Formula & Space group & Case & Theory & V/N [Å^3/atom] \\
\hline
Ru$_2$TaVO$_8$ & Imm2 & +2.4% (010) biaxial strain & PET-MAD-S 1.6 (machine-learned potential) & 11.0 \\